First-principles data

[HSE06 on r2SCAN geometries] amorphous oxide with a metal composition of In:Ga:Zn = 5:1:6, O atom (bonded to 2 In and 2 Zn; 2.92 Å from the defect) at interstitial H (charge -1; as a hydroxyl; nearest metals Zn at 2.3 Å, Zn at 2.3 Å, Zn at 2.5 Å, In at 2.6 Å and Ga at 2.7 Å) (remark: such values missed their lab check; a learned potential made the glass; it may ionize in a larger cell; metals trap two of the electrons, and in HSE06 such forms are almost never as stable as charge +1; includes a lasting rearrangement of the glass; the sign means little, as η is near 1): ¹⁷O NMR quadrupolar coupling parameter C_Q = 4.37 MHz
[LAK on r2SCAN geometries] amorphous InGaZnO4 (cooled at 3 K/ps), O atom (neighbours Ga at 1.87 Å (which has 4 O), Zn at 2.00 Å (4 O), Zn at 2.13 Å (4 O), In at 2.22 Å (6 O); 2.42 Å from the defect) at interstitial H (charge -1; as H on metal; nearest metals Zn at 1.7 Å, Zn at 1.9 Å, In at 2.2 Å, Ga at 2.7 Å and Ga at 3.1 Å) (remark: such values missed their lab check; a learned potential made the glass; usually not the lowest form at this charge; includes a lasting rearrangement of the glass): ¹⁷O NMR quadrupolar coupling parameter C_Q = -3.22 MHz, electric field gradient asymmetry parameter = 0.84
[r2SCAN meta-GGA] amorphous In-Ga-Zn oxide (In:Ga:Zn = 3:1:2), O atom (bonded to 2 Ga and 1 Zn; 3.80 Å from the defect) at interstitial H (charge +1; as a hydroxyl; nearest metals In at 2.6 Å, In at 2.7 Å, Ga at 2.9 Å, In at 3.0 Å and Ga at 3.1 Å) (remark: such values missed their lab check; a learned potential made the glass): ¹⁷O NMR quadrupolar coupling parameter C_Q = -5.02 MHz, electric field gradient asymmetry parameter = 0.59
[LAK on r2SCAN geometries] In₂O₃ with an amorphous structure, O atom (bonded to 4 In at 2.06 to 2.37 Å), sample 3, generated by quenching, no defect introduced (remark: such values missed their lab check; a learned potential made the glass; the sign means little, as η is near 1): ¹⁷O NMR quadrupolar coupling parameter C_Q = 2.93 MHz
[LAK on r2SCAN geometries] Ga₂O₃ with an amorphous structure, O atom (bonded to 3 Ga; 3.91 Å from the defect) at an O vacancy holding one H (charge +1; as H on metal; the missing O was bonded to 4 Ga; nearest metals Ga at 1.8 Å, Ga at 2.1 Å, Ga at 2.2 Å, Ga at 2.3 Å and Ga at 3.4 Å) (remark: such values missed their lab check; a learned potential made the glass): ¹⁷O NMR quadrupolar coupling parameter C_Q = 5.58 MHz